| formula | symmetry | case | observed | method | remark | result |
|---|---|---|---|---|---|---|
| Na2TaNbO6 | R3 | neutral Ta interstitial, 40-atom cell | - | HSE06@PBE | - | calculated widest gap near the Fermi level 3.393 eV; calculated gap between filled and empty levels 1.525 eV; net spin moment of the cell 1 μB; largest spin moment on one atom 0.543 μB |
| orthorhombic ordered TaAs0.5P0.5 | Imm2 | (010) surface, film 6.8 angstroms in thickness | - | GGA-PBE | - | work function 4.7 eV |
| antifluorite Li2Se | - | (110) surface, film 17.0 angstroms in thickness | - | HSE06@PBE | - | calculated smallest direct gap 3.939 eV |
| α-Ti | - | (11-20) surface, film 8.8 angstroms in thickness | Ti (P63/mmc): mean surface energy 1.7 J/m² | PET-OMat-S (machine-learned potential) | - | surface energy 1.8 J/m2 |
| orthorhombic HfSnS4 | Imma | (110) surface, film 10.3 angstroms in thickness | - | r²SCAN | - | ionization energy 6.5 eV |
| tetragonal AgNiAl | I4mm | (110) surface, film 10.6 angstroms in thickness | - | r²SCAN | doubtful: it includes the strain energy of another functional's geometry | surface energy 1.4 J/m2 |
| monoclinic InGa5Te6 | Cm | 2D sheet, N = 2 layers | - | optB88-vdW | - | electron affinity 3.8 eV |
| Al3BN4 | - | sheet | - | MS2 | - | ionization energy 5.4 eV |
| Ga4Al3InSb8 | P3m1 | - | - | GGA-PBE | - | density 4.866 g/cm³; mean distance to the nearest neighbour 2.704 Å; lattice constant a 8.852 Å; lattice constant c 7.284 Å; mean distance from Al to its 4 nearest neighbours 2.698 Å; mean distance from In to its 4 nearest neighbours 2.828 Å |
| trigonal Mg3P2 | P-3m1 | (11-20) surface, film 6.2 angstroms in thickness | - | MACE-MPA-0 (machine-learned potential) | - | surface energy 0.8 J/m2 |
| YTaO4 | P21 | (001) surface, 5.4 Å film | - | GGA-PBE | - | ionization energy 3.6 eV |
| tetragonal Zr2Rh | I4/mcm | - | - | r²SCAN | - | density of states within about 0.4 eV of the Fermi level 1.180 states/eV per atom |
| orthorhombic ordered Sn0.75Ge0.25O2 | Cmmm | neutral v(Sn) center (site 2 of 2), 24-atom supercell, referenced to the pure elements | - | MACE-MPA-0 (machine-learned potential) | - | defect formation energy 11.3 eV |
| SrCaSbI | P4/mmm | (110) surface, 16.5 Å film | - | PET-MAD-S 1.6+D3(BJ) (machine-learned potential) | - | surface energy 0.4 J/m2 |
| monoclinic ordered In0.375Ga0.125Al0.5 | Pm | - | - | GGA-PBEsol | - | density 5.383 g/cm³; mean distance to the nearest neighbour 2.858 Å; lattice constant a 5.222 Å; lattice constant b 3.055 Å; lattice constant c 10.33 Å; β of the conventional cell 102.3 ° |
| YScIn2N4 | Pmmm | Mg substituting for Y, 1 in 4 | - | GGA-PBEsol | - | lattice constant a 3.273 Å; lattice constant b 4.633 Å; lattice constant c 6.575 Å; mean distance from the doped site to its 6 nearest neighbours 2.332 Å; change in volume per atom -2.006 % |
| rhombohedral ordered Sc0.8In0.2N | R-3m | Zr(Sc) center (site 1 of 2), Zr doping level: 6.25% | - | vdW-DF-cx | - | calculated widest gap near the Fermi level 0.418 eV; calculated gap between filled and empty levels 0.000 eV |
| trigonal Cd5HgS5Se | P31m | - | - | LDA | - | calculated widest gap near the Fermi level 0.465 eV; calculated gap between filled and empty levels 0.465 eV |
| hexagonal BaNa9 | P-6m2 | (11-20) surface, film 3.9 angstroms in thickness | - | WC | - | work function 2.0 eV |
| monoclinic LaTaO4 | C2/m | - | - | SevenNet-0 (machine-learned potential) | - | energy of formation -3.2 eV/atom |
| orthorhombic CsSrCl3 | Cmcm | (110) surface, film 8.3 angstroms in thickness | - | PBE+D3 | doubtful: it includes the strain energy of another functional's geometry | surface energy 0.4 J/m2 |
| monoclinic Sc3AlGa2N6 | C2/m | neutral v(Ga) center, 36-atom supercell, referenced to the pure elements | - | GGA-PBE | - | defect formation energy 5.1 eV |
| rhombohedral MgAl2N2 | R-3m | (11-20) surface, film 4.5 angstroms in thickness | - | GGA-PBE | - | electron affinity 3.5 eV |
| tetragonal NiO | P42/mmc | (101) surface, film 4.9 angstroms in thickness | bulk NiO (rock-salt, Fm-3m): band gap 4.0 eV (approximate, gap for the d states) | RPBE | - | calculated band gap 0.0 eV |